Simulation summary

[Ru(OH)₄(H₂O)₂]⁻ in aqueous solution, octahedral, S = 1/2
functional: B3LYP-D4/C-PCM with 12 explicit outer waters
mean bond length from Ru to hydroxide: 2.037 Å
mean bond length from Ru to water: 2.151 Å
mean number of hydrogen bonds donated to the outer waters: 6
mean number of hydrogen bonds accepted from the outer waters: 8

the gas-phase dissociation InClBr2⁻ → InBr2⁻ + Cl
functional: ωB97M-V//ωB97X-D3(BJ)
remark: not checked against measurements
dissociation energy at 0 K: 2.79 eV

freestanding (100)-oriented antipolar Pbca ZrO₂ thin film with a thickness of 6 cation layers, top and bottom surfaces each with 2 O swapped for as many NH per 27 Å², Miller indices of the 10.1 × 5.3 × 5.1 Å cell
functional: r2SCAN+rVV10
remark: not checked against measurements
mean bond length in cation layer 1 (counted from the surface, mean of both faces): 2.111 Å
mean bond length in cation layer 2 (counted from the surface, mean of both faces): 2.157 Å
mean bond length in cation layer 3 (counted from the surface, mean of both faces): 2.152 Å

gas-phase dissociative electron attachment e⁻ + SnMeI2 → SnMeI + I⁻
functional: CCSD(T)//ωB97X-D3(BJ)
remark: not checked against measurements
thermochemical threshold energy at 0 K: -1.60 eV

alpha-quartz SiO2 in P3221, C on O's site next to Ge on Si's site, charge -1, spin 1/2, about C1 symmetry
functional: hybrid DFT (HSE06)
net spin on all the C atoms: 0.82 electrons
net spin on all the Ge atoms: 0.03 electrons
net spin on all the O atoms: 0.11 electrons
net spin on all the Si atoms: 0.04 electrons

fourth intermediate in the aqueous cleavage of the Si-N bond of Si(NH2)(OH)2-NH2 (a cluster model of silicon nitride) by OH⁻, 3 further explicit waters, etchant at 1 mol/L, associative path; at this point: adduct
functional: B3LYP-D4/C-PCM
Si-N distance (bond to the leaving group): 2.041 Å

surface reaction W(CH₃)₂(ads) + O(ads) → W(CH₂)(CH₃)(ads) + OH(ads) on W(110)
functional: rev-vdW-DF2
remark: this method puts whole depositions too far uphill
reaction energy (each species adsorbed separately): 1.09 eV

amorphous In-Zn-O with In:Zn = 5:1, In atom (neighbours O at 2.12, 2.17, 2.20, 2.24, 2.26 and 2.34 Å; nearest metal Zn at 3.09 Å; 5.13 Å from the defect) at an O vacancy (charge +1; the missing O was bonded to 3 In; nearest metals In at 2.1 Å, In at 2.5 Å, In at 2.6 Å, In at 3.1 Å and In at 3.3 Å)
functional: DFT (r2SCAN)
remark: not checked against measurements; a learned potential made the glass; it may ionize in a larger cell; this method's Ga and In couplings were 30 to 70% too small in two measured radicals; the isotropic part lacks core polarization; this form is never the stable one in HSE06
isotropic ¹¹⁵In hyperfine coupling: 273 MHz
principal ¹¹⁵In hyperfine value (smallest in size): 271 MHz
principal ¹¹⁵In hyperfine value (middle in size): 271 MHz
principal ¹¹⁵In hyperfine value (largest in size): 279 MHz